Simulation summary

Cu2S (P43212) / DFT (r2SCAN) / Cu–S nearest-neighbor distance 2.27 Å
La2Ni3AgSi4 (P-4m2) / DFT (r2SCAN) / n(La 5d) per atom summed over filled states 2.4 / EF-referenced center of mass of the occupied La 5d partial DOS -2.78 eV / n(La 4f) per atom summed over filled states 0.2 / EF-referenced center of mass of the occupied La 4f partial DOS -1.96 eV / n(Ni 3d) per atom summed over filled states 8.8 / EF-referenced center of mass of the occupied Ni 3d partial DOS -2.08 eV
Ca2LaTaO6 (C2/m) / DFT (r2SCAN) / mean atomic volume 14 Å^3/atom
Cs2HgBr2F2 (I4/mmm) / r2SCAN+rVV10 / mh* (ab plane) 1.7 m_e
HgCoF2 (R-3m) / r2SCAN+U+rVV10 / spontaneous magnetization 0.50 T / spin polarization at EF -27 %
CeUH2Cl4 (P-6m2) / r2SCAN+rVV10 / ΔEf -1.9 eV atom⁻¹
C18H10F12I2N2 (P-1) / r2SCAN+rVV10 / electron effective mass 5.00 m_e
C14H18O10S2 (P-1) / r2SCAN+rVV10 / principal component of the electric field gradient at the sulfur site -21.4 ×10²¹ V/m² / sulfur electric field gradient (EFG) asymmetry parameter 0.51 / abs(CQ) for S 35.9 MHz / highest S NQR frequency 18.7 MHz